formula, space group, case, theory, remark, result
BP, #42, -, LDA, -, frequency of the lowest Γ-point optical mode (negative values denote imaginary frequencies) 278.3 cm⁻¹
ordered Ge0.875Si0.125, #156, -, LDA, -, frequency of the lowest Γ-point optical mode (negative values denote imaginary frequencies) 51.82 cm⁻¹
ScSbO4, #82, -, r²SCAN, -, frequency of the lowest Γ-point optical mode (negative values denote imaginary frequencies) 54.75 cm⁻¹
Sn2N2S, Immm, -, SevenNet-l3i5 (machine-learned potential), -, frequency of the lowest Γ-point optical mode (negative values denote imaginary frequencies) -101.8 cm⁻¹
AgAl, P-6m2, +0.8% biaxial strain in the (0001) plane, EAM (force field), doubtful: it relaxed to a cell whose proportions differ from the given one's by over 8%, frequency of the lowest Γ-point optical mode (negative values denote imaginary frequencies) 87.91 cm⁻¹
Pd5CoGe3, Amm2, -, PET-OMat-S (machine-learned potential), -, frequency of the lowest Γ-point optical mode (negative values denote imaginary frequencies) 56.51 cm⁻¹
ordered Ga0.25Al0.75N, #156, -, PBEsol, -, "frequency of the lowest Γ-point optical mode (negative values denote imaginary frequencies) 129.7 cm⁻¹; orientationally averaged electronic relative permittivity εr,∞ 4.838"
AuZr2, I4/mmm, on the lattice of CuZr2, EAM (force field), doubtful: it relaxed to a cell whose proportions differ from the given one's by over 8%, frequency of the lowest Γ-point optical mode (negative values denote imaginary frequencies) 154.2 cm⁻¹